Simulation summary

crystal & symmetry & method & remark & formation energy per atom [eV atom⁻¹] \\
\hline
CuAu-I-type Ga2AsSb & - & SCAN & - & -0.24 \\
Ti3Fe6Sn2C & P-3m1 & PBEsol & - & -0.03 \\
monoclinic InBAl4N6 & Cm & MACE-MPA-0 (machine-learned potential) & - & -0.96 \\
tetragonal LaGeSn & I-4m2 & PBE & - & -0.60 \\
trigonal SnGeSi & P3m1 & PET-OMAD-S (machine-learned potential) & - & 0.10 \\
tetragonal Sr4Bi2O & I4/mmm & PBEsol & - & -1.54 \\
orthorhombic HfSO5 & Pnma & SevenNet-0 (machine-learned potential) & - & -2.34 \\
Sr3Ti2SnO9 & P-3m1 & revPBE & doubtful: it includes the strain energy of another functional's geometry & -2.63 \\